With hybrid DFT (HSE06), we obtain for the (010) surface of K2PdF3Br (space group Amm2) (14.8 Å film) an EA of 3.1 eV.
Calculations on SrMgCu2P2 (space group C2/m) with DFT (r2SCAN) yield a volume of 18 Å^3/atom.
Calculations on the Y2NiF8(110) surface (space group C2/m) (t_film = 11.0 Å) with hybrid DFT (HSE06) yield a computed bandgap energy of 6.2 eV.
With BLYP, we obtain for the ZrVSb(001) surface (space group I4/mmm) (t_film = 14.3 Å) (remark: doubtful: it includes the strain energy of another functional's geometry) a γ_surf of 0.7 J/m².
With SOGGA11, we obtain for Zr5Sn3C (space group P63/mcm) an electronic DOS in a window of about ±0.4 eV centered on the Fermi energy of 0.560 states/eV per atom.
With r2SCAN+D4, we obtain for a sheet of BiSbSeTe2 (space group R-3m) (2 layers) an EA of 4.5 eV.
With DFT (r2SCAN), we obtain for HgZn7SeTe7 (space group Pm) a lattice parameter along the a axis of 7.483 Å, a b-axis lattice constant of 4.314 Å and a unit cell dimension c of 14.20 Å.
Calculations on the CdHg2Zn2Se5(11-20) surface (space group R3m) (t_film = 8.4 Å) with DFT (PBEsol) yield a γ_surf of 0.2 J/m².
With hybrid DFT (HSE06), we obtain for Cl substituting for Se (next to 1 Pb and 5 Sn) in PbSnSe2 (space group P4/nmm) (25% Cl) a computed electronic gap between occupied and empty levels of 0.000 eV.
With DFT (r2SCAN), we obtain for LaScZn2 (space group P4/mmm) a lattice parameter along the a axis of 3.494 Å and a unit cell dimension c of 7.248 Å.
With MACE-MPA-0 (machine-learned potential), we obtain for an oxygen substitutional on nitrogen (site 2 of 6) in Zr4TiNbN6 (space group P3m1) (1 out of 24) a substitution energy E_sub of -1.6 eV.
Calculations on a copper substitutional on molybdenum (site 1 of 2) in beta-MgMoO4 (space group C2/m) (1 out of 4) with DFT (r2SCAN) yield a total spin moment ms of the cell of 3 μB and a median optical excitation energy of 4.968 eV.
With r2SCAN+SOC, we obtain for a chlorine substitutional on carbon (site 4 of 4) in Ta2TiC3 (space group P-3m1) (1 out of 24) an electronic DOS in a window of about ±0.4 eV centered on the Fermi energy of 0.236 states/eV per atom.
Calculations on BeZn4S3Te2 (space group R3m) with DFT (PBEsol) yield a volume of 22 Å^3/atom.
With M05-2X, we obtain for a neutral Zr-on-Hf antisite in Hf2ZrS4Se2 (space group P-3m1) (36-atom cell) a computed largest spacing between adjacent energy levels near the Fermi level of 3.213 eV and a computed electronic gap between occupied and empty levels of 3.213 eV.
With MACE-MPA-0 (machine-learned potential), we obtain for Ru2Ir2Co (space group R3m) an incompressibility of 321 GPa.